DFT results

Within r²SCAN, Mg2ZnGa in No. 11 is found to have a quadrupole coupling size (Ga) of 31.6 MHz and a highest NQR line (Ga) of 16.0 MHz.